Simulation summary

Compound, Space group, Case, Method, Remark, Result
Cr(CO)5 + PH3 dissociation channel of the isolated Cr(CO)5(PH3) molecule, -, -, PBE0-D3(BJ)//ωB97X-D3(BJ), not checked against measurements, bond dissociation energy (BDE) at 0 K 1.59 eV
product-side complex Co(acac)Cl···SiCl3OC(CH3)(CHC(CH3)(O)) formed in the gas-phase ligand exchange of Co(acac)2 with SiCl4, -, quartet; acac: acetylacetonate, PW6B95-D3(BJ)//ωB97X-D3(BJ), not checked against measurements, enthalpy at 298 K with respect to the infinitely separated reactants -35.5 kJ/mol
a-In-Zn-O (cation ratio In:Zn = 2:1), -, "24 Zn atoms, defect-free, quenched sample 5", r2SCAN, not checked against measurements; a learned potential made the glass, "average initial-state Zn 1s binding energy shift of the 17 atoms coordinated by 4 O, relative to the average over all Zn atoms 0.03 eV; average initial-state Zn 1s binding energy shift of the 7 atoms coordinated by 5 O, relative to the average over all Zn atoms -0.08 eV"
reaction Ir(CH2CHCHCH2)Cp(g) + CH3OH(g) → Ir(s) + 9/2 C2H2(g) + CO(g) + 3 H2(g), -, -, RPBE//rev-vdW-DF2, "this method missed its lab check, putting depositions too far uphill", "ΔE_elec of reaction 9.63 eV; free energy change of the reaction at 200 °C, 1 bar of each gas 3.95 eV; free energy change of the reaction at 300 °C, 1 bar of each gas 2.98 eV; free energy change of the reaction at 400 °C, 1 bar of each gas 1.99 eV"
polar Pca2₁ phase of ZrO2 with 3.12 cat.% Sr and 6.25 cat.% Nb, -, "stress-free, one quasi-random Zr29Nb2SrO64 cell", LDA, not checked against measurements, average high-frequency dielectric constant ε∞ 5.57
amorphous phase of InGaZnO4 (270 K/ps quench), -, nearest metal to an H on metal at an O vacancy holding one H (charge -1; with two electrons trapped on metals), r2SCAN, such values missed their lab check; a learned potential made the glass; most sites may ionize in a larger cell; some sites aren't minima in HSE06; some sites include a lasting rearrangement of the glass; most sites are probably less stable than at charge +1, site-averaged magnitude of the ⁷¹Ga NMR quadrupolar coupling C_Q (14 such Ga sites) 21.7 MHz; magnitude of the weakest ⁷¹Ga NMR quadrupolar coupling C_Q among 14 such Ga sites 7.7 MHz; maximum absolute ⁷¹Ga quadrupolar coupling constant C_Q among 14 sites where that atom is Ga 39.0 MHz; SD (1σ) of absolute ⁷¹Ga C_Q values (14 Ga sites) 7.6 MHz; average magnitude of ⁷¹Ga C_Q in GaO_4H_1 environments (4 sites) 18.2 MHz
hydroxylated m-HfO2(-111) with 2.3 terminal and 2.3 bridging OH groups per nm², -, "reaction O-H* + FeCp2 → O-Fe(C5H5)* + CpH (first ligand exchange), 1.31 nm² cell", transition-state theory on HSE06-D3(BJ)//r2SCAN+rVV10, r2SCAN+rVV10 missed its lab check on barriers; a spin crossing wasn't calculated; its electronic state is in doubt; the path was followed in a higher electronic state; this method's largest rise lies between other states, log10 k_ads→TS (k in s⁻¹) at 100 °C -9.1; log10 k_ads→TS (k in s⁻¹) at 200 °C -4.4; log10 k_ads→TS (k in s⁻¹) at 300 °C -1.2; log10 k_ads→TS (k in s⁻¹) at 400 °C 0.9
GaAs (gallium(III) arsenide), F-43m, "Ti_Ga at the Ga core of the 30° Shockley partial dislocation, Burgers vector 1/6⟨112⟩, line along ⟨110⟩, glide plane (111), core structure: glide set, with its core atoms paired along the line, one defect per 16.0 Å of line", r2SCAN, not checked against measurements, "charge transition level ε(+1/0) at the dislocation core, relative to the bulk VBM 0.52 eV; charge transition level ε(+1/0) in the bulk, relative to the VBM 0.37 eV"
dissociative step H2* → 2 H* on the Rh(111) slab precovered to 1.9 hfac nm⁻², -, "1.57 nm² cell, hfac: hexafluoroacetylacetonate", RPBE//rev-vdW-DF2, -, transition-state energy relative to the adsorbed reactant 0.05 eV; reverse barrier referenced to the products adsorbed separately 0.57 eV; transition-state energy relative to the gas-phase reactant 0.02 eV
gaseous trimethylantimony (SbMe3), -, "Sb atom (bonded to 3 C), isolated molecule", all-electron r2SCAN ΔSCF on r2SCAN+rVV10 geometries, "its lab check passed, but lacked some of these elements", Sb 3d5/2 CLS relative to Sb coordinated to 3 H in an isolated SbH3 molecule -1.16 eV
"In-doped Si3Ge (P-4m2, 0.521% of Si sites substituted, 1.9×10²⁰ cm⁻³)", -, "ordered alloy, periodic array of neutral dopants, site beside 2 Si and 2 Ge, at the undoped r2SCAN lattice, site symmetry mm2, no spin-orbit coupling", r2SCAN, "not checked against measurements; another form is close in energy, and other methods may prefer it", "depth of the Fermi level below the VBM (pristine host, same hole density, compensating jellium) 0.124 eV"
MoBr2* + H* → MoBr* + HBr* on Mo/Si-terminated tetragonal MoSi2(110), -, -, optB88-vdW//rev-vdW-DF2, this method puts whole depositions too far uphill, "energy change of the surface reaction, each species adsorbed on its own 1.84 eV"